When an oxygen-site vacancy (V(O)) in tetragonal In2MoO6 (indium molybdenum oxide) [P42/mnm] (Wyckoff 4f, x = 0.28, y = 0.28, z = 0, most favourable chemical potentials for this defect) is calculated with r²SCAN with HSE06 band edges (remark: further charges may be stable), the formation energy with Fermi level at valence band top (charge +2) is -3.73 eV and the formation energy with Fermi level at valence band top (charge +1) is -1.73 eV.
When the (110) surface of tetragonal MnCrSnO6 (manganese chromium tin oxide) [P42nm] (terminated by 2 O over O) is calculated with r²SCAN+U, the outer atoms move out from slab middle (O) is -0.07 Å.
We ran r²SCAN+rVV10 with HSE06 band edges on Mg on La's site in La3SbS6 [Cmc21] (site 8b at 0.19 0.4 0.08) (remark: further charges may be stable) and found that its unpaired electrons (charge 0) is 1 and its unpaired electrons (charge -1) is 0.00.
When the (001) surface of orthorhombic CaGa2S4 (calcium gallium sulfide) [Fddd] (terminated by half a plane of Ca over S) is calculated with r2SCAN, the mean surface energy is 0.47 J/m² and the mean tensile surface stress averaged over directions is -0.5 N/m.